[HSEsol] Al16 Pb7 Pt1 S16 Se16 (C2, No. 5): formation energy per atom = -1.0 eV per atom
[r²SCAN] Al1 Fe1 N1 (P4/mmm, No. 123), elements: metals: lowest energy change on exchanging the positions of two dissimilar atoms = 0.42 eV